At the r²SCAN+rVV10 level, a free-standing (-101) slab of monoclinic (P21/c) Hf0.5Zr0.5O2 with 8 cation layers (Hf and Zr in alternate planes, with 3 NH3 taken up on each face per 35 Å² cell) (remark: not checked against measurements) shows a surface stress along the 5.21 Å cell edge (tensile positive) of 1.43 N/m, a surface stress σs perpendicular to the 5.21 Å cell vector (negative if compressive) of 1.68 N/m and an absolute value of the shear surface stress τxy with x parallel to the 5.21 Å lattice vector of 0.01 N/m.